| Crystal | Case | Functional | Remark | Quadrupole coupling C_Q of ¹⁷O [MHz] | Field-gradient asymmetry η |
|---|---|---|---|---|---|
| amorphous InGaZnO4 of low density (4.75 g/cm³) | O atom (bonded to 2 Ga and 1 Zn; 2.83 Å from the defect) at interstitial H (charge -1; as H on metal; nearest metals In at 1.8 Å, Ga at 2.8 Å, In at 3.1 Å, In at 3.1 Å and Zn at 3.2 Å) | r2SCAN meta-GGA | such values missed their lab check; a learned potential made the glass; usually not the lowest form at this charge | 5.49 | 0.62 |